crystal & space group & method & density [g/cm³] & energy above competing phases [meV/atom] \\
\hline
Ni2FeF7 & P-1 & r²SCAN+U & 4.40 & 14 \\